Simulation summary

Crystal & Space group & Functional & Remark & Computed energy gap [eV] & observed \\
\hline
Hf3NbSi6As2 & P-1 & r2SCAN meta-GGA & - & 0.00 & - \\
AcNi2B2C & I4/mmm & r2SCAN meta-GGA & - & 0.00 & - \\
Ca-Ni-Ga compound CaNiGa2 & Cmcm & r2SCAN meta-GGA & - & 0.00 & - \\
SrTaO2N & P212121 & HSE06+D3 & - & 2.11 & SrTaO2N (perovskite, I4/mcm): optical gap = 2.1 eV (powder, 298 K, diffuse reflectance onset) \\
Gd2O2(SeO4) & C2/c & r2SCAN meta-GGA & - & 3.88 & - \\
LiMgAl3TiSi2O12 & P21 & r2SCAN meta-GGA & - & 3.92 & - \\
calcium bismuth sulfide Ca6Bi2S3 & C2/m & r2SCAN+rVV10 & - & 0.00 & - \\
cadmium indium tin sulfide CdIn32Sn8S31 & P1 & HSEsol & - & 1.03 & - \\
MnHf3Se7 & C2/m & HSE06 hybrid DFT & - & 1.12 & - \\
KBaZrTaO6 & F-43m & DD-RSH-CAM with spin-orbit coupling & - & 5.18 & - \\
Li2Be8C3N2 & R-3m & HSE06 hybrid DFT & - & 2.10 & - \\
lanthanum aluminum oxide LaAlO3 & Imma & HSE06 hybrid DFT & - & 5.13 & LaAlO3 (perovskite, R-3c): band gap = 5.6 eV \\
Ta5B2C4 & Immm & r2SCAN meta-GGA & - & 0.00 & - \\
LuSI & Pmmn & HSE06 hybrid DFT & - & 3.67 & - \\
Ti5Si3C & P6_3/mcm & r2SCAN meta-GGA & - & 0.00 & - \\
MgInAl2AsSe4 & P1 & HSE06 hybrid DFT & - & 2.74 & - \\
cesium cadmium sulfide Cs2Cd3S4 & Ibam & DD-RSH-CAM with spin-orbit coupling & - & 3.75 & - \\
TaNb2C2HS & P-3m1 & r2SCAN meta-GGA & - & 0.00 & - \\
copper nickel cobalt telluride Cu2NiCoTe8 & P-3m1 & r2SCAN+rVV10 & - & 0.00 & - \\
gallium aluminum arsenide GaAl2As3 & I-4m2 & r2SCAN+rVV10 & - & 1.72 & - \\
Pa-Pt compound Pa3Pt & Pnma & r2SCAN meta-GGA & - & 0.00 & - \\
zirconium niobium sulfide ZrNb2S6 & P6_3/mcm & r2SCAN+rVV10 & - & 0.00 & - \\
strontium palladium selenide SrPdSe & F-43m & HSE06 hybrid DFT & - & 0.61 & - \\
sodium lithium aluminum telluride NaLiAl2Te4 & I-42m & r2SCAN+rVV10 & - & 1.73 & - \\
Hf3SiO8 & P-43m & HSE06 hybrid DFT & - & 6.06 & - \\
lithium dysprosium oxide LiDyO2 & P2_1/c & DD-RSH-CAM & 4f levels left out & 7.27 & - \\
calcium tin fluoride CaSnF6 & R-3 & r2SCAN meta-GGA & - & 6.67 & - \\
copper tin antimonide Cu5Sn4Sb2 & P-3m1 & r2SCAN+rVV10 & - & 0.00 & - \\
magnesium nickel tantalum oxide Mg2Ni2Ta2O9 & P-3c1 & r2SCAN+U & - & 3.99 & - \\
B15PN16 & C2/m & HSE06+D3 & - & 3.93 & - \\
Ba5O(PO4)3 & P6_3/m & HSE06 hybrid DFT & - & 3.10 & - \\
magnesium tantalum oxide Mg5Ta4O15 & P3 & HSE06 hybrid DFT & - & 5.43 & - \\